- CoNi2Ga (P4/mmm): LDA lowest zone-centre optic mode frequency (negative when imaginary) 168.0 cm-1
- C4H5N3O5 (P-1): r²SCAN+D3(BJ) lowest zone-centre optic mode frequency (negative when imaginary) 68.38 cm-1
- C7H12Cl6N6O6 (C2), at 2 GPa: PET-OMat-S+D3(BJ) (machine-learned potential) lowest zone-centre optic mode frequency (negative when imaginary) 36.48 cm-1
- SrAg2IrF8 (P2/m, #10): SevenNet-l3i5 (machine-learned potential) (remark: doubtful: it relaxed to a cell whose proportions differ from the given one's by over 8%) lowest zone-centre optic mode frequency (negative when imaginary) -45.22 cm-1
- Y2NiPdGa (Imm2): PET-OMat-S (machine-learned potential) lowest zone-centre optic mode frequency (negative when imaginary) 93.02 cm-1
- HfIrAg (Cmcm, #63): PBEsol lowest zone-centre optic mode frequency (negative when imaginary) 59.95 cm-1
- TaAlN (P4/nmm): PBEsol lowest zone-centre optic mode frequency (negative when imaginary) 90.01 cm-1
- Ca2Sc3S6 (C2/m, #12): PBEsol lowest zone-centre optic mode frequency (negative when imaginary) 151.2 cm-1
- Co2NiGe (P4/mmm, #123): PBEsol (remark: doubtful: it relaxed to a cell whose proportions differ from the given one's by over 8%) lowest zone-centre optic mode frequency (negative when imaginary) 157.0 cm-1
- In7GaP5Sb3 (R3m, #160): PET-MAD-S 1.6 (machine-learned potential) lowest zone-centre optic mode frequency (negative when imaginary) 22.72 cm-1
- MoNb2AlC3 (R3m, #160): PET-OMat-S (machine-learned potential) lowest zone-centre optic mode frequency (negative when imaginary) 44.24 cm-1
- C17H15NS4 (P1, #1): rVV10 (remark: doubtful: the cell isn't fully relaxed) lowest zone-centre optic mode frequency (negative when imaginary) 53.77 cm-1
- C28H20N2O4 (C2/c, #15), pressure: 1.5 GPa: rVV10 lowest zone-centre optic mode frequency (negative when imaginary) 38.10 cm-1
- SnCd4SeTe4 (I4/mmm, #139): PET-MAD-S 1.6 (machine-learned potential) lowest zone-centre optic mode frequency (negative when imaginary) -57.72 cm-1
- Ba4Sn (I4/m, #87): PBEsol lowest zone-centre optic mode frequency (negative when imaginary) 48.39 cm-1
- LaBaO2Br (I4mm): SevenNet-l3i5+D3(BJ) (machine-learned potential) lowest zone-centre optic mode frequency (negative when imaginary) 44.22 cm-1